{"formula": "Hf₅Zr", "sg": "P6̄2m", "xc": "DFT-r2SCAN", "avg. Bader vol. (Hf) [Å^3]": 23.1, "avg. Bader vol. (Zr) [Å^3]": 19.7}
{"formula": "PdRhSr₆", "sg": "C2/m", "xc": "r2SCAN+rVV10", "main component Vzz of the EFG tensor at Rh [×10²¹ V/m²]": -0.47, "Rh quadrupolar asymmetry parameter ηQ": 0.85, "main component Vzz of the EFG tensor at Pd [×10²¹ V/m²]": -1.70, "Pd quadrupolar asymmetry parameter ηQ": 0.58, "magnitude of CQ(Pd) [MHz]": 27.1, "highest-frequency Pd NQR line [MHz]": 7.69}
{"formula": "C₉H₁₃N₅S₂", "sg": "P1̄", "xc": "r2SCAN with spin–orbit coupling", "magnitude of the valence-band spin splitting [meV]": 0.00, "valence-band spin-splitting constant [eV Å]": 0.00, "SOC-induced conduction-band spin splitting [meV]": 0.00, "conduction-band spin-splitting constant α [eV Å]": 0.00}
{"formula": "CoNb", "sg": "R3̄m", "xc": "DFT-r2SCAN", "average Bader charge of Nb [e]": 0.67, "average Bader charge of Co [e]": -0.67}
{"formula": "Hg₃S₂Tl₂", "sg": "Cmmm", "xc": "r2SCAN+rVV10", "effective mass of holes in the b direction [m₀]": 0.33, "hole eff. mass (c direction) [m₀]": 0.49, "hole effective mass along the a axis [m₀]": 0.57}
{"formula": "GdHgRbTe₃", "sg": "Cmcm", "xc": "DFT-HSE06", "computed energy band gap [eV]": 1.67}
{"formula": "Fe₃Mn", "sg": "Imm2", "xc": "DFT-r2SCAN", "hyperbolic bandwidth [eV]": 0.00, "absorptive part ε2 of the interband dielectric function averaged from 800 to 2500 nm": 20}
{"formula": "MnCr2Se4", "sg": "Fd-3m", "xc": "DFT-r2SCAN", "T_Curie [K]": 194, "mean-field transition temperature TMF [K]": 302, "paramagnetic Curie–Weiss temperature [K]": 221, "magnon band width [meV]": 84, "Dsw [meV Å²]": 53, "exchange stiffness [pJ/m]": 1.5}
{"formula": "In₂Li₂STe₃", "sg": "C2", "xc": "r2SCAN+rVV10", "main component Vzz of the EFG tensor at Li [×10²¹ V/m²]": -0.096, "Li quadrupolar asymmetry parameter ηQ": 0.28, "magnitude of CQ(Li) [MHz]": 0.093, "highest-frequency Li NQR line [MHz]": 0.047, "main component Vzz of the EFG tensor at In [×10²¹ V/m²]": -1.52, "In quadrupolar asymmetry parameter ηQ": 0.23}
{"formula": "Pt₃Rh₃Zr₂", "sg": "Pmmm", "xc": "DFT-r2SCAN", "partial DOS of Zr 4d states at EF per eV and Zr atom": 0.19, "partial DOS of Rh 4d states at EF per eV and Rh atom": 1.05, "partial DOS of Pt 5d states at EF per eV and Pt atom": 0.61}
{"formula": "PSSb", "sg": "P1", "xc": "r2SCAN+rVV10", "Pugh's ratio B/G": 1.54, "longitudinal speed of sound [km s⁻¹]": 3.07, "S-wave velocity VS [km s⁻¹]": 1.81, "average elastic wave velocity vm [km s⁻¹]": 2.01, "Debye temperature [K]": 201, "κ_min [W/(m·K)]": 0.42}
{"formula": "Ba₂BeSb₂", "sg": "Ibam", "case": "121Sb Mössbauer parameters", "xc": "r2SCAN+rVV10", "Sb isomer shift δ (vs. InSb) [mm/s]": 1.26, "nuclear quadrupole coupling constant of antimony [mm/s]": 4.82, "main component Vzz of the EFG tensor at Sb [×10²¹ V/m²]": -11.0, "Sb quadrupolar asymmetry parameter ηQ": 0.18}
{"formula": "AuBa₂Ga₄Ge₃", "sg": "P4̄m2", "xc": "DFT-r2SCAN", "real part of the dielectric constant at a wavelength of 633 nm": -2.5, "dielectric loss factor ε″ at 633 nm wavelength": 20}
{"formula": "Fe₂MnMo", "sg": "F4̄3m", "xc": "DFT-r2SCAN", "avg. Bader vol. (Mo) [Å^3]": 14.9, "avg. Bader vol. (Mn) [Å^3]": 11.5, "avg. Bader vol. (Fe) [Å^3]": 11.9}
{"formula": "Cl₄HgNa₂", "sg": "Cmmm", "xc": "r2SCAN+rVV10", "ΔEf [eV/atom]": -1.58}
{"formula": "Fr₄S₅U", "sg": "I4", "xc": "r2SCAN with spin–orbit coupling", "r2SCAN-calculated gap including spin-orbit effects [eV]": 0.96}